[DD-RSH-CAM] As1 Cu1 O4 (#82), Ag incorporated on the Cu sublattice (AgCu), substitution level 1/4 (remark: doubtful): theoretical largest energy gap near the Fermi level = 3.564 eV